{"compound": "Cl2CsF2K", "space_group": "#107", "system": "V(Cl)× defect (5-fold site), 30-atom simulation cell", "method": "r2SCAN meta-GGA", "mean outward displacement of first-shell atoms from the defect site [angstrom]": 0.078, "largest displacement magnitude among host-lattice atoms [angstrom]": 0.141}
{"compound": "AuSn3Sb2", "space_group": "I4/mmm", "system": "neutral Au vacancy, 30-atom cell", "method": "r2SCAN meta-GGA", "mean outward displacement of first-shell atoms from the defect site [angstrom]": -0.055, "largest displacement magnitude among host-lattice atoms [angstrom]": 0.888}
{"compound": "Li4SSe", "space_group": "P4/mmm", "system": "neutral Se-on-S antisite, 48-atom cell", "method": "r2SCAN meta-GGA", "mean outward displacement of first-shell atoms from the defect site [angstrom]": 0.061, "largest displacement magnitude among host-lattice atoms [angstrom]": 0.061}
{"compound": "Ge4S3Sn3Te4", "space_group": "#8", "system": "S(Te)× defect (site 3 of 4), 42-atom simulation cell", "method": "r2SCAN meta-GGA", "mean outward displacement of first-shell atoms from the defect site [angstrom]": -0.095, "largest displacement magnitude among host-lattice atoms [angstrom]": 0.239}
{"compound": "NbSi", "space_group": "#198", "system": "V(Si)× defect, 32-atom simulation cell", "method": "r2SCAN meta-GGA", "mean outward displacement of first-shell atoms from the defect site [angstrom]": -0.016, "largest displacement magnitude among host-lattice atoms [angstrom]": 0.091}
{"compound": "Fe2TlS3", "space_group": "Cmcm", "system": "neutral S vacancy (4-fold site), 24-atom cell", "method": "r2SCAN meta-GGA", "mean outward displacement of first-shell atoms from the defect site [angstrom]": 0.028, "largest displacement magnitude among host-lattice atoms [angstrom]": 0.319}
{"compound": "Al2As6Ga5Sb", "space_group": "#160", "system": "V(Ga)× defect (site 4 of 5), 42-atom simulation cell", "method": "r2SCAN meta-GGA", "mean outward displacement of first-shell atoms from the defect site [angstrom]": -0.181, "largest displacement magnitude among host-lattice atoms [angstrom]": 0.203}
{"compound": "Al4MoTi", "space_group": "#119", "system": "V(Al)× defect (next to 8 Al and 4 Ti), 48-atom simulation cell", "method": "r2SCAN meta-GGA", "mean outward displacement of first-shell atoms from the defect site [angstrom]": -0.013}
{"compound": "AlN7Sc5Y", "space_group": "#8", "system": "V(Sc)× defect (site 2 of 5), 28-atom simulation cell", "method": "r2SCAN meta-GGA", "mean outward displacement of first-shell atoms from the defect site [angstrom]": 0.118, "largest displacement magnitude among host-lattice atoms [angstrom]": 0.196}
{"compound": "TaMoCN", "space_group": "P-3m1", "system": "neutral Ta-on-Mo antisite, 32-atom cell", "method": "r2SCAN meta-GGA", "mean outward displacement of first-shell atoms from the defect site [angstrom]": 0.007, "largest displacement magnitude among host-lattice atoms [angstrom]": 0.030}
{"compound": "ZrTiSe4", "space_group": "C2/m", "system": "neutral Ti-on-Zr antisite, 36-atom cell", "method": "r2SCAN+D3(BJ)", "mean outward displacement of first-shell atoms from the defect site [angstrom]": -0.099, "largest displacement magnitude among host-lattice atoms [angstrom]": 0.104}
{"compound": "Ba2IrO4", "space_group": "#139", "system": "V(Ir)× defect, 35-atom simulation cell", "method": "r2SCAN meta-GGA", "mean outward displacement of first-shell atoms from the defect site [angstrom]": 0.231, "largest displacement magnitude among host-lattice atoms [angstrom]": 0.362}
{"compound": "NSnTi2", "space_group": "#194", "system": "V(N)× defect, 32-atom simulation cell", "method": "r2SCAN meta-GGA", "mean outward displacement of first-shell atoms from the defect site [angstrom]": 0.035, "largest displacement magnitude among host-lattice atoms [angstrom]": 0.036}
{"compound": "Li2RhO2F", "space_group": "P-3m1", "system": "neutral Rh vacancy, 54-atom cell", "method": "r2SCAN meta-GGA", "mean outward displacement of first-shell atoms from the defect site [angstrom]": 0.148, "largest displacement magnitude among host-lattice atoms [angstrom]": 0.169}
{"compound": "Ag3La3Zn8", "space_group": "#12", "system": "V(Ag)× defect (next to 4 Ag and 4 Zn), 28-atom simulation cell", "method": "r2SCAN meta-GGA", "mean outward displacement of first-shell atoms from the defect site [angstrom]": -0.009, "largest displacement magnitude among host-lattice atoms [angstrom]": 0.067}
{"compound": "Co6CuTi5", "space_group": "#12", "system": "V(Co)× defect (13-fold site), 24-atom simulation cell", "method": "r2SCAN meta-GGA", "mean outward displacement of first-shell atoms from the defect site [angstrom]": -0.022, "largest displacement magnitude among host-lattice atoms [angstrom]": 0.209}
{"compound": "Mg3Pb5S7Se", "space_group": "#8", "system": "V(S)× defect (site 5 of 7), 48-atom simulation cell", "method": "r2SCAN meta-GGA", "mean outward displacement of first-shell atoms from the defect site [angstrom]": 0.297, "largest displacement magnitude among host-lattice atoms [angstrom]": 0.317}
{"compound": "Pd4Sb4Sr3", "space_group": "#71", "system": "V(Sr)× defect (12-fold site), 33-atom simulation cell", "method": "r2SCAN meta-GGA", "mean outward displacement of first-shell atoms from the defect site [angstrom]": -0.002, "largest displacement magnitude among host-lattice atoms [angstrom]": 0.048}
{"compound": "Mg2Tl", "space_group": "#157", "system": "V(Tl)× defect (site 2 of 2), 54-atom simulation cell", "method": "r2SCAN meta-GGA", "mean outward displacement of first-shell atoms from the defect site [angstrom]": -0.014, "largest displacement magnitude among host-lattice atoms [angstrom]": 0.329}
{"compound": "AuGa6Ru5", "space_group": "#71", "system": "V(Ga)× defect (next to 1 Au, 6 Ga and 7 Ru), 24-atom simulation cell", "method": "r2SCAN meta-GGA", "remark": "doubtful: the result may have an error that comes from the set-up or the analysis", "mean outward displacement of first-shell atoms from the defect site [angstrom]": -0.015}
{"compound": "Zr6NbC7", "space_group": "R-3m", "system": "neutral C vacancy (site 4 of 4), 42-atom cell", "method": "r2SCAN meta-GGA", "mean outward displacement of first-shell atoms from the defect site [angstrom]": 0.105, "largest displacement magnitude among host-lattice atoms [angstrom]": 0.105}
{"compound": "Ge7S2Se4Te", "space_group": "#8", "system": "Te(S)× defect (site 1 of 2), 42-atom simulation cell", "method": "DFT (PBEsol)", "mean outward displacement of first-shell atoms from the defect site [angstrom]": 0.152, "largest displacement magnitude among host-lattice atoms [angstrom]": 0.225}
{"compound": "Ti5Co3", "space_group": "P63/mcm", "system": "neutral Co vacancy, 32-atom cell", "method": "r2SCAN meta-GGA", "mean outward displacement of first-shell atoms from the defect site [angstrom]": 0.000, "largest displacement magnitude among host-lattice atoms [angstrom]": 0.325}
{"compound": "Mg14SnY", "space_group": "#187", "system": "Sn(Mg)× defect (next to 12 Mg), 32-atom simulation cell", "method": "r2SCAN meta-GGA", "mean outward displacement of first-shell atoms from the defect site [angstrom]": 0.002, "largest displacement magnitude among host-lattice atoms [angstrom]": 0.043}